Computed values

At the r2SCAN+rVV10 level, monoclinic K3BiSc2Se6 in C2/m shows a hole effective mass along a of 0.75 m_e, a hole effective mass along the b axis of 0.92 m_e and an effective hole mass along the ab-plane normal of 12 m_e.
According to r2SCAN+rVV10, triclinic C8H4O8Pb2 in P-1 has a hole eff. mass (11° from c) of 2.0 m_e, a hole effective mass mh* at 11° from the b* axis of 3.2 m_e and a mh* (9° from a*) of 13 m_e.
At the r²SCAN level, orthorhombic GeRuS in Pmn21 shows a hole effective mass along the c axis of 0.65 m_e, a hole effective mass along a of 1.6 m_e and a hole effective mass along the b axis of 1.8 m_e.
At the r²SCAN level, monoclinic AgAl5Se8 in C2 shows a mh* (12° from a*) of 0.92 m_e, a hole eff. mass (12° from c) of 1.8 m_e and a hole effective mass along the b axis of 3.1 m_e.
At the r²SCAN level, monoclinic AgC3O5N5 in P21/c shows a hole effective mass along the b axis of 15 m_e and a valence-band hole effective mass at an angle of 10° to the reciprocal axis c* of 18 m_e.
At the r2SCAN+rVV10 level, monoclinic Cs3LaAc2S6 in C2/m shows a hole mass 9° off the a-axis of 1.7 m_e, a hole effective mass along the b axis of 1.8 m_e and a valence-band hole effective mass at an angle of 9° to the reciprocal axis c* of 2.3 m_e.
At the r²SCAN level, orthorhombic InF3 (indium fluoride) in Cmcm shows a hole effective mass along a of 2.9 m_e, a hole effective mass along the b axis of 3.6 m_e and a hole effective mass along the c axis of 3.9 m_e.
At the r2SCAN+rVV10 level, orthorhombic CsHo2Ag3Te5 in Cmcm shows a hole effective mass along a of 0.18 m_e, a hole effective mass along the c axis of 0.61 m_e and a hole effective mass along the b axis of 1.4 m_e.